[DFT-PBEsol] NiAlP [F-43m]: DOS near E_F (about ±0.2 eV) = 0.185 states/eV per atom, average band velocity magnitude at E_F = 4.911 10⁵ m/s, G_Hill = 49.82 GPa, VRH Young's modulus = 134.3 GPa, C11 = 182.4 GPa, C12 = 129.8 GPa
[DFT-HSE06] In4SiGe3O14 [P1]: largest normal-mode wavenumber at the simulation cell's Brillouin-zone center = 1129 cm⁻¹